{"compound": "Ca3Ni4Zn2", "space_group": "C2/m", "method": "r2SCAN", "electrons per atom (filled shells, Ni 3d)": 9.1, "band centre from the Fermi level (filled shells, Ni 3d) [eV]": -1.62, "electrons per atom (filled shells, Zn 3d)": 10, "band centre from the Fermi level (filled shells, Zn 3d) [eV]": -7.30}
{"compound": "CeYSe2", "space_group": "R-3m, No. 166", "method": "r2SCAN+rVV10", "electrons per atom (filled shells, Ce 5d)": 2.1, "electrons per atom (filled shells, Ce 4f)": 1.3, "band centre from the Fermi level (filled shells, Ce 4f) [eV]": -0.51, "electrons per atom (filled shells, Y 4d)": 2.1, "electrons per atom (filled shells, Se 4p)": 4.5, "band centre from the Fermi level (filled shells, Se 4p) [eV]": -4.85}
{"compound": "BaPt2In9", "space_group": "P6/mmm, No. 191", "method": "r2SCAN", "electrons per atom (filled shells, In 5p)": 2.0, "band centre from the Fermi level (filled shells, In 5p) [eV]": -3.74}
{"compound": "C12H12Eu2O16", "space_group": "P-1, No. 2", "method": "r2SCAN+rVV10", "electrons per atom (filled shells, Eu 5d)": 1.1, "band centre from the valence band top (filled shells, Eu 5d) [eV]": -3.74, "electrons per atom (filled shells, Eu 4f)": 6.2, "band centre from the valence band top (filled shells, Eu 4f) [eV]": -0.92, "electrons per atom (filled shells, H 1s)": 0.5, "band centre from the valence band top (filled shells, H 1s) [eV]": -6.46}
{"compound": "NaBaRh4P4", "space_group": "Cmmm, No. 65", "method": "r2SCAN", "electrons per atom (filled shells, Ba 5p)": 6.0, "band centre from the Fermi level (filled shells, Ba 5p) [eV]": -14.01, "electrons per atom (filled shells, Rh 4d)": 8.2, "band centre from the Fermi level (filled shells, Rh 4d) [eV]": -3.99, "electrons per atom (filled shells, P 3p)": 3.7, "band centre from the Fermi level (filled shells, P 3p) [eV]": -4.56}
{"compound": "LuNiP", "space_group": "P6_3/mmc, No. 194", "method": "r2SCAN", "electrons per atom (filled shells, Lu 5d)": 2.3, "electrons per atom (filled shells, Lu 4f)": 14, "band centre from the Fermi level (filled shells, Lu 4f) [eV]": -4.82, "electrons per atom (filled shells, Ni 3d)": 8.9, "band centre from the Fermi level (filled shells, Ni 3d) [eV]": -2.20, "electrons per atom (filled shells, P 3p)": 3.9}
{"compound": "RbScF4", "space_group": "Cmcm, No. 63", "method": "r2SCAN", "electrons per atom (filled shells, Rb 4p)": 6.0, "band centre from the valence band top (filled shells, Rb 4p) [eV]": -6.34, "electrons per atom (filled shells, Sc 3d)": 1.0, "band centre from the valence band top (filled shells, Sc 3d) [eV]": -2.03, "electrons per atom (filled shells, F 2p)": 5.6, "band centre from the valence band top (filled shells, F 2p) [eV]": -1.27}
{"compound": "Sc5Bi", "space_group": "Cmmm, No. 65", "method": "r2SCAN", "electrons per atom (filled shells, Sc 3d)": 1.9, "band centre from the Fermi level (filled shells, Sc 3d) [eV]": -1.09, "electrons per atom (filled shells, Bi 6s)": 1.7, "band centre from the Fermi level (filled shells, Bi 6s) [eV]": -11.71, "electrons per atom (filled shells, Bi 6p)": 4.0, "band centre from the Fermi level (filled shells, Bi 6p) [eV]": -3.46}
{"compound": "Ca2NiSi", "space_group": "R3m, No. 160", "method": "r2SCAN+rVV10", "electrons per atom (filled shells, Ni 3d)": 9.0, "band centre from the Fermi level (filled shells, Ni 3d) [eV]": -1.97, "electrons per atom (filled shells, Si 3p)": 3.8, "band centre from the Fermi level (filled shells, Si 3p) [eV]": -2.56}
{"compound": "NaEuP2O7", "space_group": "P21/c", "method": "r2SCAN", "electrons per atom (filled shells, Eu 5d)": 1.1, "band centre from the valence band top (filled shells, Eu 5d) [eV]": -3.51, "electrons per atom (filled shells, Eu 4f)": 6.2, "band centre from the valence band top (filled shells, Eu 4f) [eV]": -0.96, "electrons per atom (filled shells, P 3p)": 1.1, "band centre from the valence band top (filled shells, P 3p) [eV]": -5.14}
{"compound": "BiNi2FeO6", "space_group": "R3", "method": "r2SCAN+U", "electrons per atom (filled shells, Bi 6s)": 1.1, "band centre from the valence band top (filled shells, Bi 6s) [eV]": -9.43, "electrons per atom (filled shells, Bi 6p)": 1.1, "band centre from the valence band top (filled shells, Bi 6p) [eV]": -4.79, "electrons per atom (filled shells, Ni 3d)": 8.2, "band centre from the valence band top (filled shells, Ni 3d) [eV]": -2.58}
{"compound": "SnBiSb2", "space_group": "P4/mmm, No. 123", "method": "r2SCAN+rVV10", "electrons per atom (filled shells, Bi 6p)": 2.9, "band centre from the Fermi level (filled shells, Bi 6p) [eV]": -3.42, "electrons per atom (filled shells, Sb 5s)": 1.7, "band centre from the Fermi level (filled shells, Sb 5s) [eV]": -9.07, "electrons per atom (filled shells, Sb 5p)": 3.3, "band centre from the Fermi level (filled shells, Sb 5p) [eV]": -2.77}
{"compound": "NiPt2Cu5", "space_group": "Pbam", "method": "r2SCAN", "electrons per atom (filled shells, Ni 3d)": 8.8, "band centre from the Fermi level (filled shells, Ni 3d) [eV]": -1.56, "electrons per atom (filled shells, Pt 5d)": 9.2, "band centre from the Fermi level (filled shells, Pt 5d) [eV]": -3.28, "electrons per atom (filled shells, Cu 3d)": 9.8, "band centre from the Fermi level (filled shells, Cu 3d) [eV]": -2.60}
{"compound": "Hf2NbMn9", "space_group": "R-3m, No. 166", "method": "r2SCAN", "electrons per atom (filled shells, Hf 5d)": 3.3, "band centre from the Fermi level (filled shells, Hf 5d) [eV]": -2.02, "electrons per atom (filled shells, Nb 4d)": 4.4, "band centre from the Fermi level (filled shells, Nb 4d) [eV]": -1.76, "electrons per atom (filled shells, Mn 3d)": 5.7, "band centre from the Fermi level (filled shells, Mn 3d) [eV]": -2.94}
{"compound": "YUO4", "space_group": "R-3m, No. 166", "method": "r2SCAN+U", "electrons per atom (filled shells, O 2p)": 4.7, "band centre from the valence band top (filled shells, O 2p) [eV]": -3.59}
{"compound": "Rb2Ga2Sb2Se", "space_group": "C2/m, No. 12", "method": "r2SCAN+rVV10", "electrons per atom (filled shells, Rb 4p)": 6.0, "band centre from the valence band top (filled shells, Rb 4p) [eV]": -11.65, "electrons per atom (filled shells, Ga 4s)": 1.1, "band centre from the valence band top (filled shells, Ga 4s) [eV]": -6.56, "electrons per atom (filled shells, Ga 4p)": 1.9, "electrons per atom (filled shells, Sb 5s)": 1.6}
{"compound": "SnO2", "space_group": "Pnma", "method": "r2SCAN", "electrons per atom (filled shells, Sn 5s)": 0.7, "band centre from the valence band top (filled shells, Sn 5s) [eV]": -6.29, "electrons per atom (filled shells, Sn 5p)": 0.9, "band centre from the valence band top (filled shells, Sn 5p) [eV]": -3.56, "electrons per atom (filled shells, O 2p)": 5.0, "band centre from the valence band top (filled shells, O 2p) [eV]": -2.21}
{"compound": "LaAu4Cd2", "space_group": "I4/mmm, No. 139", "method": "r2SCAN", "electrons per atom (filled shells, Cd 4d)": 10, "band centre from the Fermi level (filled shells, Cd 4d) [eV]": -9.34}
{"compound": "CoGeTe3", "space_group": "R-3", "method": "r2SCAN+rVV10", "electrons per atom (filled shells, Co 3d)": 7.9, "band centre from the valence band top (filled shells, Co 3d) [eV]": -1.66, "electrons per atom (filled shells, Ge 4s)": 1.4, "band centre from the valence band top (filled shells, Ge 4s) [eV]": -9.15, "electrons per atom (filled shells, Ge 4p)": 2.6, "electrons per atom (filled shells, Te 5s)": 1.8}
{"compound": "olivine FePO4", "method": "r2SCAN+U", "electrons per atom (filled shells, Fe 3d)": 5.6, "band centre from the valence band top (filled shells, Fe 3d) [eV]": -5.69, "electrons per atom (filled shells, P 3p)": 1.0, "band centre from the valence band top (filled shells, P 3p) [eV]": -5.07, "electrons per atom (filled shells, O 2p)": 5.1, "band centre from the valence band top (filled shells, O 2p) [eV]": -2.93}
{"compound": "C3H14Cl5N", "space_group": "Cc, No. 9", "method": "r2SCAN+rVV10", "electrons per atom (filled shells, Cl 3p)": 5.4, "band centre from the valence band top (filled shells, Cl 3p) [eV]": -1.02}
{"compound": "Y2Cu7Zn3", "space_group": "P2/m", "method": "r2SCAN", "electrons per atom (filled shells, Y 4d)": 2.4, "band centre from the Fermi level (filled shells, Y 4d) [eV]": -2.41, "electrons per atom (filled shells, Cu 3d)": 9.8, "band centre from the Fermi level (filled shells, Cu 3d) [eV]": -3.22, "electrons per atom (filled shells, Zn 3d)": 10, "band centre from the Fermi level (filled shells, Zn 3d) [eV]": -7.48}
{"compound": "Rb2ThTeO6", "space_group": "Fm-3m", "method": "r2SCAN", "electrons per atom (filled shells, Rb 4p)": 5.9, "band centre from the valence band top (filled shells, Rb 4p) [eV]": -8.60, "electrons per atom (filled shells, Th 6d)": 1.5, "band centre from the valence band top (filled shells, Th 6d) [eV]": -2.90, "electrons per atom (filled shells, Th 5f)": 0.7, "band centre from the valence band top (filled shells, Th 5f) [eV]": -1.77}
{"compound": "Zr3Pd4Zn2", "space_group": "C2/m", "method": "r2SCAN", "electrons per atom (filled shells, Zr 4d)": 3.0, "band centre from the Fermi level (filled shells, Zr 4d) [eV]": -2.48, "electrons per atom (filled shells, Pd 4d)": 9.2, "band centre from the Fermi level (filled shells, Pd 4d) [eV]": -3.73, "electrons per atom (filled shells, Zn 3d)": 9.9, "band centre from the Fermi level (filled shells, Zn 3d) [eV]": -7.51}
{"compound": "AgCdFeF6", "space_group": "P4_2nm, No. 102", "method": "r2SCAN+U", "electrons per atom (filled shells, F 2p)": 5.7, "band centre from the valence band top (filled shells, F 2p) [eV]": -4.17}
{"compound": "NbPd12Zn3", "space_group": "P4/mmm, No. 123", "method": "r2SCAN", "electrons per atom (filled shells, Nb 4d)": 3.9, "band centre from the Fermi level (filled shells, Nb 4d) [eV]": -3.25, "electrons per atom (filled shells, Pd 4d)": 9.4, "band centre from the Fermi level (filled shells, Pd 4d) [eV]": -2.76, "electrons per atom (filled shells, Zn 3d)": 10, "band centre from the Fermi level (filled shells, Zn 3d) [eV]": -6.92}
{"compound": "Sc6CoNi5", "space_group": "Cmmm, No. 65", "method": "r2SCAN", "electrons per atom (filled shells, Sc 3d)": 2.0, "band centre from the Fermi level (filled shells, Sc 3d) [eV]": -2.14, "electrons per atom (filled shells, Co 3d)": 7.9, "band centre from the Fermi level (filled shells, Co 3d) [eV]": -2.04, "electrons per atom (filled shells, Ni 3d)": 8.9, "band centre from the Fermi level (filled shells, Ni 3d) [eV]": -2.16}
{"compound": "PdCuGa5", "space_group": "C2/c, No. 15", "method": "r2SCAN", "electrons per atom (filled shells, Ga 4p)": 2.0, "band centre from the Fermi level (filled shells, Ga 4p) [eV]": -3.95}
{"compound": "WFeIr2", "space_group": "Pmmm, No. 47", "method": "r2SCAN", "electrons per atom (filled shells, W 5d)": 4.9, "band centre from the Fermi level (filled shells, W 5d) [eV]": -3.48, "electrons per atom (filled shells, Fe 3d)": 6.6, "band centre from the Fermi level (filled shells, Fe 3d) [eV]": -3.09, "electrons per atom (filled shells, Ir 5d)": 7.9, "band centre from the Fermi level (filled shells, Ir 5d) [eV]": -3.54}
{"compound": "ScZr4", "space_group": "Imma, No. 74", "method": "r2SCAN", "electrons per atom (filled shells, Sc 3d)": 1.7, "band centre from the Fermi level (filled shells, Sc 3d) [eV]": -1.18, "electrons per atom (filled shells, Zr 4d)": 3.2, "band centre from the Fermi level (filled shells, Zr 4d) [eV]": -1.28}
{"compound": "SrInAl", "space_group": "Ima2, No. 46", "method": "r2SCAN", "electrons per atom (filled shells, In 5s)": 1.2, "band centre from the Fermi level (filled shells, In 5s) [eV]": -6.08, "electrons per atom (filled shells, In 5p)": 2.5, "band centre from the Fermi level (filled shells, In 5p) [eV]": -2.55, "electrons per atom (filled shells, Al 3p)": 2.5, "band centre from the Fermi level (filled shells, Al 3p) [eV]": -2.55}
{"compound": "Ba4ZrV3O12", "space_group": "C2, No. 5", "method": "r2SCAN+U", "electrons per atom (filled shells, Ba 5p)": 5.9, "band centre from the valence band top (filled shells, Ba 5p) [eV]": -12.07, "electrons per atom (filled shells, Zr 4d)": 1.8, "band centre from the valence band top (filled shells, Zr 4d) [eV]": -4.61, "electrons per atom (filled shells, V 3d)": 2.9, "band centre from the valence band top (filled shells, V 3d) [eV]": -3.76}